Calculated properties

At the r2SCAN+rVV10//rev-vdW-DF2 level, Ru(CH3C(CH2)C(CH2)CH2)(CO)3 adsorbed on the Ru(10-15) surface (remark: the same calculation in rev-vdW-DF2 missed its lab check; some starts fell apart, so it may be short-lived) shows a ΔE_form (ref. Ru(s), CH4(g), H2O(g), H2(g)) of 7.53 eV.

At the LDA level, TiO2 (anatase, 8 f.u.) with Ti partially replaced by 1 Ca and 2 Ta (lowest-energy configuration in the search, zero-stress geometry, symmetry P1, a ≤ b along the parent anatase axes, single-domain crystal at constant strain, 0 K) (remark: the same calculation in r2SCAN+rVV10 missed its lab check; the cell is polar, so this may be a frozen ferroelectric's response) shows a large-signal ε_r (E ∥ b, ±1 MV/cm) of 67.8, an electric-field-induced polarisation at 1 MV/cm along the stiffer of +b and −b of 4.92 μC/cm2, a stored energy density ∫E dP from 0 to 1 MV/cm along b, on the stiffer side of the P–E curve of 2.31 J/cm³, a field-induced polarization at 1 MV/cm along b in the softer sense of 6.90 μC/cm2 and a b-axis energy storage density (ESD) at 1 MV/cm in the softer sense of 3.20 J/cm³.

At the transition-state theory with Eckart tunneling on r2SCAN-D4//ωB97X-D3(BJ) level, the silylation channel of the gas-phase SiCl4 + SiH2Cl2 reaction leading to SiHCl2SiCl3 + HCl (remark: not checked against measurements) shows a log10 k at 100 °C (high-pressure limit, k in cm³ molecule⁻¹ s⁻¹) of -49.6, a log10 k at 200 °C (high-pressure limit, k in cm³ molecule⁻¹ s⁻¹) of -42.1, a log10 k at 300 °C (high-pressure limit, k in cm³ molecule⁻¹ s⁻¹) of -37.1 and a log10 k at 400 °C (high-pressure limit, k in cm³ molecule⁻¹ s⁻¹) of -33.6.

At the PBEsol on rescaled r2SCAN geometries level, a substrate-free layer, 0.63 nm thick, parallel to the (110) plane of cubic AlRu in Pm-3m, #221 (number of atomic layers: 3, T: 300 K, transport axis: [001]) (remark: not checked against measurements) shows a ballistic conductance per width G/W at -0.2 eV relative to the Fermi level of 9.72 G₀/nm, a ballistic conductance per width G/W at -0.1 eV relative to the Fermi level of 9.01 G₀/nm, a ballistic conductance per width G/W at +0.1 eV relative to the Fermi level of 8.72 G₀/nm and a ballistic conductance per width G/W at +0.2 eV relative to the Fermi level of 7.98 G₀/nm.

According to r2SCAN, an O atom (bonded to 1 Ga and 3 Zn; to 1 Ga and 2 Zn without the defect; 2.72 Å from the defect) at interstitial H (charge -1; as H on metal; nearest metals Ga at 1.6 Å, Zn at 2.0 Å, Ga at 2.6 Å, Ga at 2.9 Å and Ga at 3.0 Å) in amorphous multicomponent oxide with In, Ga and Zn cations in a mole ratio of 1:3:2 (remark: such values missed their lab check; a learned potential made the glass; usually not the lowest form at this charge) has a ¹⁷O quadrupole coupling constant (C_Q) of 3.36 MHz and an electric field gradient asymmetry parameter of 0.44.

At the ωB97M-V//ωB97X-D3(BJ) level, the gas-phase electron-impact dissociative ionization W(CF3)F5 + e⁻ → CF3⁺ + WF5 + 2e⁻ (remark: not checked against measurements) shows a thermochemical threshold at 0 K of 10.61 eV.

At the HSE06 level, interstitial C (C_i) in GaAs (charge 0, spin 1, about Cs symmetry, nucleus: As with 4 Ga at 2.42 to 2.46 Å, 4.92 Å from the atom with the most spin, mean of 2 alike) shows a ⁷⁵As nuclear quadrupole coupling constant of 16.0 MHz, an asymmetry parameter η of 0.66, a local spin population from Voronoi analysis of 0.033 electrons, a local s-channel spin population (PAW-sphere projection) of 0.003 electrons, a l = 1 component of the spin population in the atom's PAW sphere of 0.014 electrons and an integrated d spin density inside the atomic PAW sphere of 0.001 electrons.

According to rev-vdW-DF2, an ordered monolayer of the sulfonic acid C6H6O3S (R-SO3H → RSO3* + H*, R = phenyl, H* on a surface anion) on bare anatase TiO2(101) (3.45 molecules per nm², 2 per cell) has a ⟨N_bonds⟩ (molecule–surface) of 1.5 per molecule and a mean O_ads–Ti_surf bond length of 2.08 Å.

According to LAK + Boltzmann transport with a constant mean free path, cubic Rh2LiGe in Fm-3m, #225 (structure optimized with r2SCAN) (remark: the same calculation in r2SCAN missed its lab check) has a Hall carrier concentration n_H at 295 K (from the magnitude of the mean R_H) of 2.08 ×10²² cm⁻³ and a μ_Hall/ℓ (T = 295 K, MFP ℓ in nm) of 2.71 cm² V⁻¹ s⁻¹.

At the PBEsol level, interstitial Li in 4H-SiC in P63mc (in the lowest form on its migration path) (remark: a rival form or path lies close; not checked against measurements) shows a lowest diagonal component of the elastic dipole tensor in its principal axes, for charge state +1 and a Fermi level at the valence band edge (positive if it swells the crystal) of 3.6 eV, an elastic dipole tensor, middle principal component, q = +1, E_F at VBM, positive if the defect expands the lattice of 8.4 eV and a largest elastic dipole eigenvalue at charge +1, Fermi energy at the valence-band maximum (positive if the lattice expands) of 8.4 eV.

At the r2SCAN-D4//ωB97X-D3(BJ) level, gaseous SbH2(NMe2) (name: (dimethylamido)dihydridoantimony) (remark: not checked against measurements) shows a vertical IP of 8.09 eV and an ionization energy (adiabatic) of 7.34 eV.

According to PBEsol, HfO2 (polar orthorhombic, No. 29) doped with Si and Ti on 3.12% and 3.12% of the cation sites respectively (σ = 0, Hf30SiTiO64 SQS (one configuration), monodomain, direction 1 = longest axis, direction 3 = +P defined from the fluorite structure) (remark: not checked against measurements) has a second-order elastic constant C44 of 81 GPa, a second-order elastic constant C55 of 68 GPa and a second-order elastic constant C66 of 111 GPa.

According to r2SCAN, interstitial Ag (Ag_i) in β-Si3N4 in P6_3/m, #176 (charge +1, atom: Si with 4 N at 1.70 to 1.77 Å, 2.7 Å from the defect) has a ground-state Bader charge of Si of 3.07 e and a Bader charge difference Δq of Si (defective minus pristine crystal) of -0.01 e.

At the r2SCAN+rVV10 level, the reaction Si-O + HCl → Si-Cl + H-O of one molecule with one Si-O bond in vitreous Si2N2O (at one 1.63 Å bond picked for a low transition state and for a low product, with the attacked Si bonded to 3 O and 1 N, and the leaving O to 2 Si at an angle of 120° to the bond, at the transition state) (remark: a learned potential made the glass; the attacked bond doesn't fully break) shows a net atomic charge on the attacked Si (Bader) of 3.17 e, a QTAIM charge of the leaving O atom of -1.57 e, a partial charge (Bader) on the molecule's Cl of -0.65 e and a net atomic charge of the transferred H from Bader analysis of 0.61 e.

At the r2SCAN+rVV10 level, Si-doped polar orthorhombic HfO2 (Pca2₁) with Si on 6.25% of cation sites ((111) film, +2% biaxial strain, one Hf30Si2O64 SQS) (remark: not checked against measurements; the polar phase is strongly distorted) shows a direction-averaged clamped-strain static permittivity of 26.9, an out-of-plane static relative permittivity of the film, strain-clamped of 25.3, a tr(ε_∞)/3 of 4.61, a long-axis (a) static dielectric constant, strain-clamped of 19.1, a low-frequency dielectric constant along [010], clamped cell of 30.8 and a clamped static relative permittivity along the polar axis c of 30.7.

At the r2SCAN+rVV10 level, one Rh atom on free-standing monolayer 1T-PtSe2 with one Se vacancy in the upper face (remark: this method missed its lab check) shows a transition-state energy relative to the isolated atom, for passage through the sheet of -2.73 eV, a transition-state energy for passing through the sheet, relative to bulk Rh of 3.06 eV and an energy at the through-sheet saddle point with respect to an adatom on the defect-free sheet of 0.21 eV.

At the TASK on r2SCAN geometries level, 3C-SiC (F-43m) with Te on 6.25% of the Si sites (3.0×10²¹ cm⁻³) (periodic array of neutral dopants, at the undoped r2SCAN lattice, no spin-orbit coupling) (remark: the same calculation in HSE06 missed its lab check; the Fermi level is uncertain) shows a Fermi level position with respect to the valence band edge (E_F − E_v) of 3.174 eV.

According to RPBE, the Σ3 (112)[1-10] symmetric tilt CSL boundary in CsCl-type NiAl with Ni substituted by Mn (one segregated atom for every 0.80 nm² of boundary) (remark: not checked against measurements) has a solute segregation energy to the energetically preferred site from a substitutional site in bulk NiAl (negative if bound) of -0.25 eV.

According to HSE06, La on Ga's site in zinc-blende GaSb in F-43m (remark: a charge may not be stable) has a highest stable charge state of 2 e and a lowest stable charge state of 0.00 e.

At the HSE06 on r2SCAN geometries level, a Ga atom (neighbours O at 1.82, 1.84, 1.87 and 1.88 Å; nearest metal Ga at 3.08 Å; 4.63 Å from the defect) at an O vacancy (charge +1; the missing O was bonded to 3 Ga; nearest metals Ga at 1.8 Å, Ga at 2.1 Å, Ga at 2.6 Å, Ga at 3.1 Å and Ga at 3.1 Å) in amorphous Ga-Zn oxide (Ga:Zn = 5:1) (remark: a learned potential made the glass; this form is never the stable one in HSE06) shows a l = 0 component of the spin population in the atom's PAW augmentation sphere of 0.004 electrons, a p contribution to the atom's net spin in its projector augmented-wave (PAW) sphere of 0.003 electrons and a d contribution to the atomic spin moment inside the PAW sphere of 0.000 electrons.

According to transition-state theory on optB88-vdW//r2SCAN+rVV10, the reaction [C4H10O3P]* + Ru(PhEt)(Et-chd) → [C4H10O3P]Ru(PhEt)* + Et-chd (Ru(PhEt)(Et-chd) = (1-ethyl-1,4-cyclohexadiene)(ethylbenzene)ruthenium) at a full inhibitor layer of butylphosphonic acid (bound by BuPO3H2 → PC4H10O3* + ½ H2; 5.6 per nm²), less one molecule per cell, on bare TiN(100) (1.78 nm² cell, gas at 10 Pa) (remark: not checked against measurements; from a constrained structure, not a true saddle; with estimated vibrations) has a log10 of the reactive sticking probability at 250 °C of -53.3.

According to PBEsol, the band of the rock of CH3 bonded to Si (the highest in wavenumber of 3 such; 3 modes per cell) at the reacting site after the step SiMe3(NMe2) → SiMe3* + NMe2* on p(2×2) asymmetric-dimer phase of bare Si(100) (lateral cell size 1.2 nm²) (remark: not checked against measurements; the product may have lower forms) has an IR intensity per cell from the dynamic dipole normal to the surface of 54 km/mol.

At the rev-vdW-DF2 level, CH3NH adsorbed on Si-terminated ZrSi2(021) (axes c < a < b) shows an adsorbate net charge from Bader charge analysis of -0.74 e, a work-function difference between the surface with and without the adsorbate, one adsorbate per 0.92 nm² of -0.60 eV and a highest harmonic vibrational frequency of the adsorbate of 3293 cm^-1.

At the r2SCAN+rVV10//rev-vdW-DF2 level, the reaction Al(EtCp)I* → AlI* + (EtCp)* on Al/Ir-terminated IrAl(110) (remark: this method puts whole depositions too far uphill) shows a reaction energy relative to isolated adsorbed species, without coadsorbate interactions of 0.22 eV.